[r²SCAN+U] Mn₂Na₂O₃ in P4₃2₁2: pressure coefficient of the band gap dE_g/dP = 13.5 meV/GPa, computed derivative of the band gap with respect to ln V = -0.99 eV, computed direct band gap deformation potential ∂Eg,dir/∂ln V = -1.67 eV, log-log slope of magnetic moment versus volume = 0.13, bulk modulus B = 73.2 GPa
[r²SCAN+rVV10] Gd₂GeI₂ in P3̄m1: pressure coefficient of the band gap dE_g/dP = -78.9 meV/GPa, computed derivative of the band gap with respect to ln V = 1.96 eV, computed direct band gap deformation potential ∂Eg,dir/∂ln V = 1.96 eV, log-log slope of magnetic moment versus volume = 0.01, bulk modulus B = 24.8 GPa
[r²SCAN+rVV10] BiMg₂SbSr in P3m1: pressure coefficient of the band gap dE_g/dP = -16.4 meV/GPa, computed derivative of the band gap with respect to ln V = 0.66 eV, computed direct band gap deformation potential ∂Eg,dir/∂ln V = -3.67 eV, bulk modulus B = 40.4 GPa
[r2SCAN] ILi₆PS₅ in Cc: pressure coefficient of the band gap dE_g/dP = -34.7 meV/GPa, computed derivative of the band gap with respect to ln V = 1.00 eV, computed direct band gap deformation potential ∂Eg,dir/∂ln V = 1.00 eV, bulk modulus B = 28.8 GPa
[r²SCAN+rVV10] Br₂CeCl₆ in C2/c: pressure coefficient of the band gap dE_g/dP = 69.2 meV/GPa, computed derivative of the band gap with respect to ln V = -0.65 eV, computed direct band gap deformation potential ∂Eg,dir/∂ln V = -0.67 eV, bulk modulus B = 9.5 GPa
[r²SCAN+rVV10] GaSbCl6 in P21/c: pressure coefficient of the band gap dE_g/dP = -129 meV/GPa, computed derivative of the band gap with respect to ln V = 1.22 eV, computed direct band gap deformation potential ∂Eg,dir/∂ln V = 1.27 eV, bulk modulus B = 9.4 GPa
[r2SCAN] LiEuO2 in Pnma: pressure coefficient of the band gap dE_g/dP = 2.2 meV/GPa, computed derivative of the band gap with respect to ln V = -0.24 eV, computed direct band gap deformation potential ∂Eg,dir/∂ln V = -1.51 eV, log-log slope of magnetic moment versus volume = 0.11, bulk modulus B = 110 GPa
[r2SCAN] AgCu₂F₈Ru in P1̄: pressure coefficient of the band gap dE_g/dP = -10.1 meV/GPa, computed derivative of the band gap with respect to ln V = 0.46 eV, computed direct band gap deformation potential ∂Eg,dir/∂ln V = 0.26 eV, log-log slope of magnetic moment versus volume = -0.05, bulk modulus B = 45.9 GPa
[r2SCAN] Bi2CuSbS5 in Cmc21: pressure coefficient of the band gap dE_g/dP = -50.6 meV/GPa, computed derivative of the band gap with respect to ln V = 1.51 eV, computed direct band gap deformation potential ∂Eg,dir/∂ln V = 1.51 eV, bulk modulus B = 29.8 GPa
[r²SCAN+U] Cu2FeO4 in Imma: pressure coefficient of the band gap dE_g/dP = -6.6 meV/GPa, computed derivative of the band gap with respect to ln V = 1.13 eV, computed direct band gap deformation potential ∂Eg,dir/∂ln V = -0.63 eV, log-log slope of magnetic moment versus volume = 0.08, bulk modulus B = 171 GPa
[r2SCAN] In₅O₁₂Y₃ in Ia3̄d: pressure coefficient of the band gap dE_g/dP = 21.9 meV/GPa, computed derivative of the band gap with respect to ln V = -3.10 eV, computed direct band gap deformation potential ∂Eg,dir/∂ln V = -3.10 eV, bulk modulus B = 142 GPa
[r²SCAN+rVV10] In₃LaTe₆Y₂ in C2/m: pressure coefficient of the band gap dE_g/dP = -207 meV/GPa, computed derivative of the band gap with respect to ln V = 6.72 eV, computed direct band gap deformation potential ∂Eg,dir/∂ln V = 3.75 eV, bulk modulus B = 32.5 GPa
[r2SCAN] FeSSe in P2₁3: pressure coefficient of the band gap dE_g/dP = -15.0 meV/GPa, computed derivative of the band gap with respect to ln V = 2.07 eV, computed direct band gap deformation potential ∂Eg,dir/∂ln V = 1.76 eV, bulk modulus B = 138 GPa
[r2SCAN] Al₂Au₂SSe₃ in C2: pressure coefficient of the band gap dE_g/dP = -53.8 meV/GPa, computed derivative of the band gap with respect to ln V = 1.72 eV, computed direct band gap deformation potential ∂Eg,dir/∂ln V = 3.34 eV, bulk modulus B = 32.0 GPa
[r²SCAN+rVV10] BaMg5Sb4 in P-3m1: pressure coefficient of the band gap dE_g/dP = -8.6 meV/GPa, computed derivative of the band gap with respect to ln V = 0.38 eV, computed direct band gap deformation potential ∂Eg,dir/∂ln V = -0.58 eV, bulk modulus B = 43.9 GPa
[r2SCAN] SrCaN2 in C2/m: pressure coefficient of the band gap dE_g/dP = 5.3 meV/GPa, computed derivative of the band gap with respect to ln V = -0.28 eV, computed direct band gap deformation potential ∂Eg,dir/∂ln V = 0.40 eV, log-log slope of magnetic moment versus volume = 0.18, bulk modulus B = 53.3 GPa
[r²SCAN+rVV10] BiCu₂GaSe₄ in I4̄2m: pressure coefficient of the band gap dE_g/dP = -23.6 meV/GPa, computed derivative of the band gap with respect to ln V = 1.50 eV, computed direct band gap deformation potential ∂Eg,dir/∂ln V = 0.92 eV, bulk modulus B = 63.3 GPa
[r²SCAN+U] Ag2Mn2Fe(PO4)3 in C2: pressure coefficient of the band gap dE_g/dP = -12.2 meV/GPa, computed derivative of the band gap with respect to ln V = 1.49 eV, computed direct band gap deformation potential ∂Eg,dir/∂ln V = 1.47 eV, log-log slope of magnetic moment versus volume = 0.06, bulk modulus B = 122 GPa
[r²SCAN+rVV10] GeInLaSe₄ in P2₁: pressure coefficient of the band gap dE_g/dP = -131 meV/GPa, computed derivative of the band gap with respect to ln V = 3.20 eV, computed direct band gap deformation potential ∂Eg,dir/∂ln V = 1.82 eV, bulk modulus B = 24.4 GPa
[r²SCAN+rVV10] Ag₂Cs₂S₄Ti in P4₂/mcm: pressure coefficient of the band gap dE_g/dP = -36.9 meV/GPa, computed derivative of the band gap with respect to ln V = 1.10 eV, computed direct band gap deformation potential ∂Eg,dir/∂ln V = 0.63 eV, bulk modulus B = 29.9 GPa
[r²SCAN+U] F₇FeSr₂ in P2₁/c: pressure coefficient of the band gap dE_g/dP = 11.6 meV/GPa, computed derivative of the band gap with respect to ln V = -0.92 eV, computed direct band gap deformation potential ∂Eg,dir/∂ln V = -0.92 eV, log-log slope of magnetic moment versus volume = 0.01, bulk modulus B = 79.1 GPa
[r²SCAN+rVV10] NdS₂Tl in R3̄m (remark: 4f levels left out): pressure coefficient of the band gap dE_g/dP = -107 meV/GPa, computed derivative of the band gap with respect to ln V = 5.22 eV, computed direct band gap deformation potential ∂Eg,dir/∂ln V = 4.79 eV, bulk modulus B = 48.8 GPa
[r2SCAN] As₂BaO₆ in P6₃/mcm: pressure coefficient of the band gap dE_g/dP = 62.7 meV/GPa, computed derivative of the band gap with respect to ln V = -7.15 eV, computed direct band gap deformation potential ∂Eg,dir/∂ln V = -8.31 eV, bulk modulus B = 114 GPa
[r²SCAN+rVV10] GeO in Imm2: pressure coefficient of the band gap dE_g/dP = -315 meV/GPa, computed derivative of the band gap with respect to ln V = 2.67 eV, computed direct band gap deformation potential ∂Eg,dir/∂ln V = 2.78 eV, bulk modulus B = 8.5 GPa